Computed values

Sb3S4 [P63/m]; r²SCAN; density: 4.637 g/cc; average nearest-neighbour interatomic distance: 2.672 Å; a-axis length: 10.43 Å; c: 3.755 Å; mean first-shell distance at the S site: 2.776 Å
CuRuNb2 [P4/mmm]; r²SCAN; density: 9.485 g/cc; average nearest-neighbour interatomic distance: 2.710 Å; a-axis length: 3.248 Å; avg. NN distance at the Nb site (14 neighbors): 2.897 Å
FePd2PtNi4 [Pm]; r²SCAN; density: 11.52 g/cc; average nearest-neighbour interatomic distance: 2.546 Å; a-axis length: 5.193 Å; cell length b: 7.478 Å; c: 8.098 Å; conventional unit-cell parameter β: 106.2 °
W2Nb2CN [P3m1]; r²SCAN; density: 12.21 g/cc; average nearest-neighbour interatomic distance: 2.145 Å; a-axis length: 3.100 Å; c: 9.469 Å; avg. NN distance at the W site (3 neighbors): 2.135 Å